formula, space group, case, theory, result
Ru2TiSn, P4/mmm, -, r2SCAN, states at Fermi level with spin-orbit coupling 0.02 per eV per atom
BaCoIn4, Pmma, -, r2SCAN, quadrupole coupling size (Co) 16.3 MHz; highest NQR line (Co) 3.29 MHz
BaAgGa2Si, Imm2, -, r2SCAN, mean Bader basin volume (Ba) 25.4 Å³; mean Bader basin volume (Ag) 22.0 Å³; mean Bader basin volume (Ga) 20.0 Å³; mean Bader basin volume (Si) 22.8 Å³
Pb2CdPuO6, C2/m, -, HSE06, calculated band gap 2.5 eV
TlAuTc2O8, C2/m, -, r²SCAN+rVV10 shifted to the HSE06 gap, refractive index at 589 nm (at 4° from c) 2.42; refractive index at 589 nm (nearly perpendicular to the bc plane) 2.98; refractive index at 589 nm (along b) 4.77
CoSe5, P2/m, -, r2SCAN, bulk modulus 48 GPa
Mn6FeSnN2, P4/mmm, -, r2SCAN, magnetic moment 1.7 μB per atom
CaMg6In4, P-6m2, -, r2SCAN, mean Bader charge (Ca) 1.40 e; mean Bader charge (Mg) 1.38 e; mean Bader charge (In) -2.42 e
NaNp2F8, C2/m, 237Np Mössbauer effect, r2SCAN, isomer shift against NpAl2 (Np) 16 mm/s
Li6Co2O7, P-1, -, r²SCAN+U, electron effective mass 3.20 electron masses
MgAuF6, R-3, -, r2SCAN, mean Bader charge (Mg) 1.80 e; mean Bader charge (Au) 1.96 e; mean Bader charge (F) -0.63 e
spinel CoRh2O4, -, -, r²SCAN+U, magnetic moment 0.0 μB per atom